Compound & Space group & Case & Method & Result \\
\hline
Sr2RhAuN & P4/mmm & - & PET-OMat-S (machine-learned potential) & elastic stiffness c44 20.79 GPa; ν (Hill average) 0.283; polycrystalline longitudinal elastic wave velocity vl 3.912 km/s; speed of sound (shear waves, polycrystal) 2.152 km/s; Debye temperature from elastic constants 253.4 K \\
trigonal Zn3S2Se & No. 156 & biaxial ε∥ = -1.5%, (0001) plane & PET-OMAD-S+D3(BJ) (machine-learned potential) & isotropic average of the lattice thermal conductivity tensor at 300 K 18.04 W/(m K); in-plane (⊥ c) lattice thermal conductivity at 300 K 18.61 W/(m K); c-axis lattice thermal conductivity at 300 K 16.89 W/(m K); isotopically pure lattice thermal conductivity κ_pure at 300 K, averaged over x, y and z 19.07 W/(m K) \\
monoclinic In2Ge2S7 & No. 12 & - & PBEsol & crystal density 3.803 g/cm^3; mean nearest-neighbour distance 2.278 angstrom; cell length a 8.488 angstrom; b 10.55 angstrom; c 6.078 angstrom; conventional-cell β 105.9 deg \\
monoclinic Pb5ZnS5Te & No. 8 & - & PET-OMat-S (machine-learned potential) & V/N 29 Å3/atom \\